At the PBEsol on HSE06 geometries level, the beryllium–tin complex (BeC–SnC) in cubic carbon (C) (Fd-3m) (charge +1, spin 1/2, about Cs symmetry, nucleus: C with 3 C at 1.50 to 1.52 Å and 1 Sn at 2.00 Å, with the most spin, mean of 2 alike) shows an A$_{iso}$(¹³C) of 16.3 MHz, an axial component b of the carbon-13 hyperfine tensor (A∥ = a + 2b) of 17.2 MHz and a spin-up minus spin-down electron count in the atom's Voronoi cell of 0.142 electrons.
According to DFT-HSE06, Cl on C's site next to vanadium (V, which isn't a vacancy) on Si's site in 4H-SiC (P63mc) (4H polytype, charge -1, spin 3/2, on the hexagonal site of C and the hexagonal site of Si, about Cs symmetry, nucleus: C with 4 Si at 1.87 to 1.90 Å, 3.3 Å from the atom with the most spin, mean of 2 alike) has an A$_{iso}$(¹³C) of 5.55 MHz, an axial component b of the carbon-13 hyperfine tensor (A∥ = a + 2b) of 1.07 MHz, a spin-up minus spin-down electron count in the atom's Voronoi cell of 0.027 electrons, an integrated s spin density inside the atomic PAW sphere of 0.003 electrons and a PAW-sphere p spin population of the atom of 0.009 electrons.